Calculated properties

| Crystal | Symmetry | Case | Functional | Remark | Electron affinity χ [eV] | measured |
|---|---|---|---|---|---|---|
| Ge3Sb6SeS2Te9 | - | sheet | GGA-PBEsol | doubtful | 4.75 | - |
| BiSb₃Te₆ | Cm, No. 8 | sheet, 1-layer | PBE+D3(BJ) | - | 4.21 | - |
| OsSe2 | Pa-3 | (001) surface, 8.9 Å film | r²SCAN | - | 4.51 | - |
| TiVO₄ | I-4m2, No. 119 | (100) face, 5.7 Å slab | r²SCAN | doubtful | 4.80 | - |
| HfZrS3Te | Cm | sheet, 3 layers | r²SCAN | doubtful | 5.09 | - |
| SrHBr | P4/nmm | (100) surface, 12.5 Å film | PBE+D3 | - | 1.65 | - |
| w-BN | P6₃mc, No. 186 | (11-20) face, 11.5 Å slab | GGA-PBE | - | 2.70 | BN (cubic, F-43m): electron affinity = -0.3 eV |
| 3C-SiC | F-43m, No. 216 | (110) face, H-terminated 18.6 Å slab | rSCAN | - | 3.32 | - |
| Sn₅ZnO₆ | Pm, No. 6 | sheet, 2-layer stack | r²SCAN | doubtful | 3.04 | - |
| InGaNAs | R3m, No. 160 | (11-20) face, 7.6 Å slab | GGA-PBE | - | 4.53 | - |
| diamond cubic Si | - | (001) face, H-terminated 4.1 Å slab | LAK | - | 3.16 | - |
| tetragonal YOCl | P4/nmm | (100) surface, 3.9 Å film | GGA-PBE | - | 2.28 | - |